Computed values

* substrate-free Hf₀.₅Zr₀.₅O₂ film 6 cation layers thick, cut parallel to the (001) plane of the monoclinic P21/c crystal, layer-ordered Hf/Zr, (2×1) surface cell, no adsorbates, 2 Nd on Hf sites with 1 O vacancy per 53 Å² cell, dopants one cation layer below the surface on the face with the lower pre-doping vacuum level: r2SCAN+rVV10 (remark: not checked against measurements; the doped film is only metastable; includes a move of the O vacancy to the surface) mean change on doping in the bond vectors of cation layer 1, counted from the face with the higher vacuum level before doping 0.03 Å, mean change on doping in the bond vectors of cation layer 2, counted from the face with the higher vacuum level before doping 0.03 Å, mean change on doping in the bond vectors of cation layer 3, counted from the face with the higher vacuum level before doping 0.08 Å, mean change on doping in the bond vectors of cation layer 4, counted from the face with the higher vacuum level before doping 0.21 Å, mean change on doping in the bond vectors of cation layer 5, counted from the face with the higher vacuum level before doping 0.67 Å, mean change on doping in the bond vectors of cation layer 6, counted from the face with the higher vacuum level before doping 0.62 Å
* slab model of the tetragonal HfO₂ (101) surface (P42/nmc, free-standing, 6 cation layers), indexed on a 3.6 × 3.6 × 5.2 Å cell, bare, doped with 1 La for Hf and 1 interstitial H per 45 Å² cell, dopants in the middle layers: r2SCAN+rVV10 (remark: not checked against measurements; the doped film is only metastable) average bond-vector change from doping in the 1-from-surface cation layer, both-face mean 0.06 Å, average bond-vector change from doping in the 2-from-surface cation layer, both-face mean 0.11 Å, average bond-vector change from doping in the 3-from-surface cation layer, both-face mean 0.26 Å
* freestanding Hf₀.₅Zr₀.₅O₂ membrane with (100) faces and 6 cation layers, derived from the polar oIII polymorph (Pca2_1), polar axis c, Hf and Zr in alternating planes, 1×2 cell, bare, doped with 1 Ba for Hf and 1 O vacancy per 51 Å² cell, dopants in the second cation layer at the face with the lower vacuum level before doping: r2SCAN+rVV10 (remark: not checked against measurements; includes a lasting rearrangement of the host) mean change on doping in the bond vectors of cation layer 1, counted from the face with the higher vacuum level before doping 0.01 Å, mean change on doping in the bond vectors of cation layer 2, counted from the face with the higher vacuum level before doping 0.02 Å, mean change on doping in the bond vectors of cation layer 3, counted from the face with the higher vacuum level before doping 0.04 Å, mean change on doping in the bond vectors of cation layer 4, counted from the face with the higher vacuum level before doping 0.18 Å, mean change on doping in the bond vectors of cation layer 5, counted from the face with the higher vacuum level before doping 0.55 Å, mean change on doping in the bond vectors of cation layer 6, counted from the face with the higher vacuum level before doping 0.59 Å
* freestanding ZrO₂ membrane with (100) faces and 6 cation layers, derived from the polar oIII polymorph (Pca2_1), spontaneous polarization along c, 1×2 cell, bare surfaces, 1 Zr replaced by Hf per 51 Å² cell, dopants in the outermost cation plane: r2SCAN+rVV10 (remark: not checked against measurements; the doped film is only metastable) mean bond-vector displacement upon doping in cation plane 1 from the face nearest the dopants 0.03 Å, mean bond-vector displacement upon doping in cation plane 2 from the face nearest the dopants 0.01 Å, mean bond-vector displacement upon doping in cation plane 3 from the face nearest the dopants 0.00 Å, mean bond-vector displacement upon doping in cation plane 4 from the face nearest the dopants 0.00 Å, mean bond-vector displacement upon doping in cation plane 5 from the face nearest the dopants 0.00 Å, mean bond-vector displacement upon doping in cation plane 6 from the face nearest the dopants 0.00 Å